Computed values

uncovered (111) face of palladium, surface Pd atom (bonded to 9 Pd, and to 2 C of the adsorbate; 0.4 Å above the adsorbate-free surface's top heavy atom) beside reacted Mo(CO)6 (split into C5MoO5 (on Pd) and CO (on Pd)), surface concentration Γ = 0.95 nm⁻² by RPBE ΔSCF on r²SCAN+rVV10 geometries (remark: its lab check passed, but had no case like this; other products may be lower) → Pd 3d5/2 BE (vs. E_F, one-point calibration to experiment) 335.60 eV, Pd 3d5/2 binding energy shift relative to the substrate peak 0.51 eV